tetragonal SrGa3Si (space group No. 107) was studied in LAK, where its formation energy equals -0.30 eV per atom.

Within LAK, tetragonal CsIn4Cl5 (space group No. 87) (remark: doubtful: it includes the strain energy of another functional's geometry) is found to have a formation energy of -1.39 eV per atom.

Within r²SCAN, RhGa2In (space group I-4m2) is found to have a formation energy of -0.11 eV per atom.

Within PET-OMAD-S (machine-learned potential), monoclinic In2Si (space group No. 12) is found to have a formation energy of 0.19 eV per atom.

Within PET-OMat-S (machine-learned potential), YCo4Sn (space group Cmmm) is found to have a formation energy of -0.15 eV per atom.

tetragonal Au2SnCuIn2 (space group No. 115) was studied in r²SCAN-L, where its formation energy equals -0.05 eV per atom.

Within r²SCAN+D3(BJ)-ATM, tetragonal MgIn2GeN4 (space group No. 121) is found to have a formation energy of -0.42 eV per atom.

Within r²SCAN, orthorhombic CaMg2VO4 (space group No. 65) (remark: not the ground state) is found to have a formation energy of -2.74 eV per atom.